First-principles data

δ-Ni2Al3, temp. 600 K; r2SCAN meta-GGA (remark: metallic, and in good metals electrons carry most of the heat; by r2SCAN, their part is 150 W/(m K) at 300 K; the lattice part leaves out scattering by electrons, so may be too high); lattice thermal conductivity 6.4 W/(m K); isotopically pure lattice thermal conductivity 6.5 W/(m K); lattice thermal conductivity in 100 nm grains 4.7 W/(m K); lattice thermal diffusivity 2.2 mm²/s; isochoric heat capacity 2.96 MJ/(m³ K); heat capacity weighted anharmonic linewidth percent of frequency 2.2
ordered NiPSe1.5S1.5 (P1), temp. 600 K; r2SCAN+rVV10; lattice thermal conductivity (a) 4.6 W/(m K); lattice thermal conductivity (b) 4.5 W/(m K); lattice thermal conductivity (c) 1.2 W/(m K)
MnAl2TiO6 (R3), temp. 600 K; r2SCAN+U; lattice thermal conductivity 4.9 W/(m K); isotopically pure lattice thermal conductivity 4.9 W/(m K); lattice thermal conductivity in 100 nm grains 3.8 W/(m K); lattice thermal diffusivity 1.3 mm²/s; isochoric heat capacity 3.94 MJ/(m³ K); heat capacity weighted anharmonic linewidth percent of frequency 3.9
manganese selenate (Cmcm), temp. 600 K; r2SCAN+U; lattice thermal conductivity 2.3 W/(m K); isotopically pure lattice thermal conductivity 2.3 W/(m K); lattice thermal conductivity in 100 nm grains 2.0 W/(m K); lattice thermal diffusivity 0.82 mm²/s; isochoric heat capacity 2.85 MJ/(m³ K); heat capacity weighted anharmonic linewidth percent of frequency 5.6
AlVMoO7 (Pnma), temp. 300 K; r2SCAN meta-GGA; lattice thermal conductivity (a) 1.7 W/(m K); lattice thermal conductivity (b) 5.4 W/(m K); lattice thermal conductivity (c) 1.6 W/(m K)
strontium metatantalate (C2/m), temp. 300 K; r2SCAN meta-GGA; lattice thermal conductivity 7.2 W/(m K); isotopically pure lattice thermal conductivity 7.2 W/(m K); lattice thermal conductivity in 100 nm grains 4.6 W/(m K); lattice thermal diffusivity 3.4 mm²/s; isochoric heat capacity 2.15 MJ/(m³ K); heat capacity weighted anharmonic linewidth percent of frequency 1.8
BaMn(AsO4)2 (C2/m), at 600 K; r2SCAN+U; lattice thermal conductivity 1.4 W/(m K); isotopically pure lattice thermal conductivity 1.4 W/(m K); lattice thermal conductivity in 100 nm grains 1.4 W/(m K); lattice thermal diffusivity 0.53 mm²/s; isochoric heat capacity 2.68 MJ/(m³ K); heat capacity weighted anharmonic linewidth percent of frequency 7.6
Cs2K2TeO5 (P42/mnm), at 300 K; r2SCAN meta-GGA; lattice thermal conductivity (a) 0.68 W/(m K); lattice thermal conductivity (b) 0.68 W/(m K); lattice thermal conductivity (c) 0.98 W/(m K)
Hf2ZrNi4Bi2Sb2 (I-42m), temp. 600 K; r2SCAN meta-GGA; lattice thermal conductivity 3.6 W/(m K); isotopically pure lattice thermal conductivity 3.7 W/(m K); lattice thermal conductivity in 100 nm grains 2.4 W/(m K); lattice thermal diffusivity 1.8 mm²/s; isochoric heat capacity 1.99 MJ/(m³ K); heat capacity weighted anharmonic linewidth percent of frequency 1.6
SrGeF (R-3m), at 300 K; r2SCAN meta-GGA; lattice thermal conductivity 6.7 W/(m K); isotopically pure lattice thermal conductivity 6.8 W/(m K); lattice thermal conductivity in 100 nm grains 4.6 W/(m K); lattice thermal diffusivity 3.6 mm²/s; isochoric heat capacity 1.86 MJ/(m³ K); heat capacity weighted anharmonic linewidth percent of frequency 2.0
MnFeGe (P-3m1), temp. 600 K; r2SCAN meta-GGA (remark: metallic, and in good metals electrons carry most of the heat; the lattice part leaves out scattering by electrons, so may be too high); lattice thermal conductivity 1.9 W/(m K); isotopically pure lattice thermal conductivity 1.9 W/(m K); lattice thermal conductivity in 100 nm grains 1.8 W/(m K); lattice thermal diffusivity 0.62 mm²/s; isochoric heat capacity 3.10 MJ/(m³ K); heat capacity weighted anharmonic linewidth percent of frequency 7.6
Li3Sc(BO3)2 (P2_1/c), temp. 300 K; r2SCAN meta-GGA; lattice thermal conductivity 5.5 W/(m K); isotopically pure lattice thermal conductivity 5.6 W/(m K); lattice thermal conductivity in 100 nm grains 4.0 W/(m K); lattice thermal diffusivity 2.0 mm²/s; isochoric heat capacity 2.77 MJ/(m³ K); heat capacity weighted anharmonic linewidth percent of frequency 2.8
Ba5Bi2O10 (Cc), temp. 300 K; r2SCAN meta-GGA; lattice thermal conductivity (a) 0.74 W/(m K); lattice thermal conductivity (b) 0.70 W/(m K); lattice thermal conductivity (c) 0.81 W/(m K)
ordered Hg0.5Zn0.5Se (I-42d), temp. 300 K; r2SCAN+rVV10; lattice thermal conductivity 0.85 W/(m K); isotopically pure lattice thermal conductivity 0.85 W/(m K); lattice thermal conductivity in 100 nm grains 0.66 W/(m K); lattice thermal diffusivity 0.54 mm²/s; isochoric heat capacity 1.56 MJ/(m³ K); heat capacity weighted anharmonic linewidth percent of frequency 4.9
YAg2ScO4 (P-3m1), at 600 K; r2SCAN meta-GGA; lattice thermal conductivity (a) 4.2 W/(m K); lattice thermal conductivity (b) 4.2 W/(m K); lattice thermal conductivity (c) 5.9 W/(m K)
CdInPSe (R3m), at 300 K; r2SCAN+rVV10; lattice thermal conductivity (a) 10 W/(m K); lattice thermal conductivity (b) 10 W/(m K); lattice thermal conductivity (c) 8.7 W/(m K)